{"compound": "Mg1 Ni2 O6 Te1", "space_group": "P2₁/c", "method": "r2SCAN+U", "Te–O nearest-neighbor distance [Å]": 1.92, "Mg–O nearest-neighbor distance [Å]": 1.93, "Ni–O nearest-neighbor distance [Å]": 2.01}
{"compound": "La6PtAu2N", "space_group": "P21/c", "method": "r2SCAN", "⟨q_Bader⟩(La) [e]": 1.26, "⟨q_Bader⟩(Pt) [e]": -1.79, "⟨q_Bader⟩(Au) [e]": -1.95, "⟨q_Bader⟩(N) [e]": -1.85}